Formula, Space group, Theory, Result
intermetallic MgRuPtAl, #216, r²SCAN, nearest neighbours (Mg–Pt) 2.64 Å; nearest neighbours (Mg–Ru) 2.64 Å; nearest neighbours (Ru–Al) 2.64 Å
CuCo2F6 (copper cobalt fluoride), #136, r²SCAN+U, nearest neighbours (Cu–F) 1.92 Å; nearest neighbours (Co–F) 1.98 Å
SrFeAuP (strontium iron gold phosphide), #129, r²SCAN, nearest neighbours (Fe–P) 2.32 Å; nearest neighbours (Au–Au) 2.75 Å; nearest neighbours (Sr–P) 3.16 Å
Rb2HgPuO6 (rubidium mercury plutonium oxide), #12, r²SCAN, nearest neighbours (Pu–O) 1.87 Å; nearest neighbours (Hg–O) 1.98 Å; nearest neighbours (Rb–O) 3.05 Å
Y2PtGe2, P4/mbm, r²SCAN, nearest neighbours (Ge–Ge) 2.60 Å; nearest neighbours (Pt–Ge) 2.60 Å; nearest neighbours (Y–Ge) 2.88 Å
CdMn5Cl12 (cadmium manganese chloride), #12, r²SCAN+U+rVV10, nearest neighbours (Mn–Cl) 2.54 Å; nearest neighbours (Cd–Cl) 2.63 Å
Rb2FeSnCl6 (rubidium iron tin chloride), #71, r²SCAN+U+rVV10, nearest neighbours (Fe–Cl) 2.46 Å; nearest neighbours (Sn–Cl) 2.75 Å; nearest neighbours (Rb–Cl) 3.67 Å
intermetallic MgCoGa3, #62, r²SCAN, nearest neighbours (Co–Ga) 2.34 Å; nearest neighbours (Mg–Co) 2.78 Å
intermetallic HfTaAg, #129, r²SCAN, nearest neighbours (Ag–Ag) 2.84 Å; nearest neighbours (Ta–Ta) 2.84 Å; nearest neighbours (Hf–Ag) 2.91 Å
YFe10Si2 (yttrium iron silicide), #71, r²SCAN, nearest neighbours (Fe–Fe) 2.37 Å; nearest neighbours (Fe–Si) 2.41 Å; nearest neighbours (Y–Fe) 2.98 Å
Sr2MgAg3Ge4, P-4m2, r²SCAN, nearest neighbours (Ag–Ge) 2.58 Å; nearest neighbours (Mg–Ge) 2.72 Å; nearest neighbours (Sr–Ag) 3.37 Å
BaCu2F6 (barium copper fluoride), #12, r²SCAN+U, nearest neighbours (Cu–F) 1.90 Å; nearest neighbours (Ba–F) 2.60 Å
AgVO3·H2O, #62, r²SCAN+rVV10, nearest neighbours (O–H) 0.98 Å; nearest neighbours (V–O) 1.63 Å; nearest neighbours (Ag–O) 2.19 Å
La2Pd4Ge3As, #115, r²SCAN, nearest neighbours (Pd–Ge) 2.50 Å; nearest neighbours (Pd–As) 2.53 Å; nearest neighbours (La–Ge) 3.30 Å
Ag4Cu3F10 (silver copper fluoride), #71, r²SCAN+U, nearest neighbours (Cu–F) 1.88 Å; nearest neighbours (Ag–F) 2.26 Å
Na3LiPu2O6, C2/m, r²SCAN+U, nearest neighbours (Pu–O) 2.23 Å; nearest neighbours (Li–O) 2.37 Å; nearest neighbours (Na–O) 2.41 Å
Y3S2 (yttrium sulfide), #166, r²SCAN, nearest neighbours (Y–S) 2.75 Å
K2Re3S6, C2/c, r²SCAN, nearest neighbours (S–S) 2.13 Å; nearest neighbours (Re–S) 2.39 Å; nearest neighbours (K–S) 3.07 Å
intermetallic Yb2Au3In5, #36, r²SCAN, nearest neighbours (Au–In) 2.76 Å; nearest neighbours (Yb–Au) 3.03 Å
spinel iron indium sulfide, -, r²SCAN, nearest neighbours (Fe–S) 2.37 Å; nearest neighbours (In–S) 2.62 Å
BaRh3As2 (barium rhodium arsenide), #12, r²SCAN, nearest neighbours (Rh–As) 2.40 Å; nearest neighbours (Ba–As) 3.36 Å
Rb2BeF4 (rubidium tetrafluoroberyllate), #62, r²SCAN, nearest neighbours (Be–F) 1.55 Å; nearest neighbours (Rb–F) 2.78 Å
MgRu5Si4 (magnesium ruthenium silicide), #123, r²SCAN, nearest neighbours (Ru–Si) 2.42 Å; nearest neighbours (Mg–Ru) 2.73 Å
intermetallic Sc2MgPd2Zn2, #12, r²SCAN, nearest neighbours (Zn–Zn) 2.57 Å; nearest neighbours (Pd–Zn) 2.58 Å; nearest neighbours (Mg–Pd) 2.66 Å; nearest neighbours (Sc–Pd) 2.74 Å
Bi2CuS4 (bismuth copper sulfide), #62, r²SCAN+rVV10, nearest neighbours (Cu–S) 2.15 Å; nearest neighbours (Bi–S) 2.71 Å
C2H8N2, #14, r²SCAN+rVV10, nearest neighbours (H–N) 1.02 Å; nearest neighbours (C–H) 1.10 Å
intermetallic La2Cu4ZnSn, #164, r²SCAN, nearest neighbours (Cu–Zn) 2.59 Å; nearest neighbours (Cu–Sn) 2.64 Å; nearest neighbours (La–Cu) 2.85 Å
V7Mo, R-3m, r²SCAN, nearest neighbours (V–V) 2.57 Å; nearest neighbours (V–Mo) 2.58 Å
Mo2Sb3, C2/m, r²SCAN, nearest neighbours (Mo–Sb) 2.69 Å
Au4Sn2GeBi, #139, r²SCAN, nearest neighbours (Au–Ge) 2.61 Å; nearest neighbours (Au–Sn) 2.81 Å; nearest neighbours (Au–Bi) 2.85 Å
RbKUS4 (rubidium potassium uranium sulfide), #63, r²SCAN+rVV10, nearest neighbours (U–S) 2.44 Å; nearest neighbours (K–S) 3.26 Å; nearest neighbours (Rb–S) 3.26 Å
La6Zn5Bi, Cmmm, r²SCAN, nearest neighbours (La–Zn) 3.14 Å; nearest neighbours (La–Bi) 3.33 Å